DFT results

Crystal, Symmetry, System, Functional, Remark, Result
ZnO, P6_3mc, "(10-10) inversion domain boundary with the IDB* structure, with 2×10²⁰ free electrons per cm³", r2SCAN meta-GGA, -, expansion normal to the fault plane 0.062 angstrom
InF3(01-12), -, "reaction In* + 3 F* + 2 SiBr4(g) → In vacancy + InFBr2(g) + 2 SiFBr3(g) at a top In atom (originally bonded to 6 F), 1.17 nm² cell", rev-vdW-DF2//r²SCAN+rVV10, r2SCAN+rVV10 missed its lab check on which materials etch, net reaction energy per atom removed 1.69 eV
"fluorinated bixbyite In2O3(111), F areal density 3.4 × 10¹⁴ cm⁻²", -, "ligand transfer F* + SiHCl(CH3)2 → H* + SiFCl(CH3)2, which hands H to a top In atom (originally bonded to 3 O and 3 F), 1.78 nm² cell", r²SCAN+rVV10, -, "length of the H–In bond formed in the reaction, in the product geometry 1.97 angstrom"
"CuCl + SiHCl3 → Cu(SiCl3) + HCl (silylation, gas phase)", -, -, transition-state theory with Eckart tunneling on ωB97M-V//ωB97X-D3(BJ), not checked against measurements, log10 of the per-collision reaction probability at 100 °C in the high-pressure limit -15.7; log10 of the per-collision reaction probability at 200 °C in the high-pressure limit -13.1; log10 of the per-collision reaction probability at 300 °C in the high-pressure limit -11.4; log10 of the per-collision reaction probability at 400 °C in the high-pressure limit -10.2